Crystal  Space group  Theory  Binding energy EB of the indirect exciton screened by both electronic and ionic polarisation [eV]  Lowest exciton binding energy including phonon screening [eV]  Radius of the lowest excitonic state with phonon screening [angstrom]  Ionic-screening reduction in Eb relative to its value with electronic screening only (lowest exciton, direct or indirect) [%]  Energy below which phonons contribute 90% of the ionic screening [meV]
1T-SnSe2  P-3m1  r²SCAN+rVV10  0.0188  0.0188  23.9  55  26